Within GGA-PBEsol, a two-dimensional structure of SnZrHf$_2$Se$_8$ (under an in-plane biaxial strain of +0.5%) is found to have a strain energy of 0.445 meV atom⁻¹ and a mean in-plane 2D stress (positive = tensile) of 0.386 N/m.
Within SevenNet-0 (machine-learned potential), hexagonal RhCo in #187 is found to have a bulk elastic modulus of 138 GPa.
KSc2AgO4 in C2/m (-3% uniaxial strain along [100]) was studied in GGA-PBEsol, where its a-axis lattice constant equals 12.08 angstrom, its unit-cell parameter b equals 3.179 angstrom, its lattice constant c equals 5.545 angstrom, its crystal density equals 4.828 g/cm³, its average nearest-neighbor distance ⟨d$_{NN}$⟩ equals 2.177 angstrom and its shortest Ag nearest-neighbour distance equals 2.425 angstrom.
Within GGA-PBE, SnSi2 in Imma is found to have a density of states within about 0.2 eV of the Fermi energy of 0.127 states/eV per atom.